Simulation summary

According to r2SCAN+rVV10, monoclinic GeIr2O7 (C2/c, #15) has a mass density of 9.38 g cm⁻³, an energy above the lowest-energy combination of other phases of 54 meV per atom, a crystal binding energy relative to isolated atoms of 5.03 eV per atom and a density of states at the Fermi energy of 0.20 per eV per atom. At the r2SCAN+rVV10 level, tetragonal SrI2Br4 (I4/mcm, #140) shows a magnetization M of 0.00 μ_B/atom. At the r2SCAN+rVV10 level, Nb2OS2 (I4/mmm) shows an enthalpy of formation of -1.39 eV per atom. According to DFT (r2SCAN), tetragonal Rb3Li(O2)4 (I4/mmm, #139) has a mass density of 3.11 g cm⁻³, an energy above the lowest-energy combination of other phases of 34 meV per atom and a crystal binding energy relative to isolated atoms of 3.12 eV per atom. At the DFT (r2SCAN) level, the (001) facet of orthorhombic CuMn2Cr2VS8 (Imm2, #44) shows a surface energy γ of 0.49 J m⁻². At the DFT (r2SCAN) level, tetragonal MnAu6Zn (P4/mbm, #127) shows a mass density of 16.07 g cm⁻³, an energy above the lowest-energy combination of other phases of 11 meV per atom, a crystal binding energy relative to isolated atoms of 3.34 eV per atom and a density of states at the Fermi energy of 0.21 per eV per atom. At the DFT (r2SCAN) level, trigonal AgHf2O3(BO3) (P321, #150) shows an enthalpy of formation of -2.72 eV per atom. According to DFT (r2SCAN), rhombohedral La2BiS (R-3m, #166) has a mass density of 6.96 g cm⁻³, a crystal binding energy relative to isolated atoms of 5.08 eV per atom and a density of states at the Fermi energy of 0.517 per eV per atom.